Ti2TaFe in P4/mmm was studied in DFT-PBEsol, where its θD^el equals 362.2 K. Within DFT-PBEsol, CaHgBr2 in R-3m is found to have a θD^el of 98.37 K. SrCuO4 in P-1 was studied in SevenNet-0 (machine-learned potential), where its θD^el equals 266.3 K. Y3GaO in Cmcm was studied in DFT-r2SCAN, where its θD^el equals 366.7 K. Within DFT (LDA), CsRbAu2S4 in P4/m is found to have a θD^el of 182.4 K. Within DFT-PBEsol, TaW2Mo in P4mm is found to have a θD^el of 364.5 K. Within DFT-PBEsol, LaTaN2O in P21/m is found to have a θD^el of 312.5 K. Within DFT-PBEsol, Ba2AuN in R3m is found to have a θD^el of 163.7 K. Within DFT-PBEsol, Pb3TeO4I2 in Amm2 is found to have a θD^el of 203.4 K. SrCaMo2O8 in I-4 was studied in DFT (LDA), where its θD^el equals 396.2 K. Within DFT-HSE06, ScInGaCrO6 in R3 is found to have a θD^el of 601.2 K. TaNbRu in Fmm2 was studied in DFT-PBEsol, where its θD^el equals 302.4 K. MgCoGa2 in P2_1/c was studied in DFT-PBEsol, where its θD^el equals 413.7 K. ScPt2Si in Cmcm was studied in DFT-PBEsol, where its θD^el equals 342.4 K. InGa2Al2N5 in I4mm was studied in DFT-PBEsol, where its θD^el equals 710.4 K. Within DFT-PBEsol, MnRuNiGa in F-43m is found to have a θD^el of 430.5 K. TaV3Cu2 in Amm2 was studied in PET-OMAD-S (machine-learned potential), where its θD^el equals 332.0 K. WCr5 in P-1 was studied in DFT-r2SCAN, where its θD^el equals 527.3 K. SrNi2In2 in C2/m was studied in DFT-PBEsol, where its θD^el equals 246.2 K. Within PET-OMat-S (machine-learned potential), C2Sn5Pb in Pmm2 is found to have a θD^el of 165.6 K. Within DFT-PBEsol, BeAg2SiTe4 in I-4 is found to have a θD^el of 210.5 K. IrRh2Al4 in Cmmm was studied in DFT-PBEsol, where its θD^el equals 441.7 K. La4AsN3 in Pm-3m was studied in MACE-MPA-0 (machine-learned potential), where its θD^el equals 349.0 K. LaLu5IrTe2 in Amm2 was studied in MACE-MPA-0 (machine-learned potential), where its θD^el equals 179.3 K.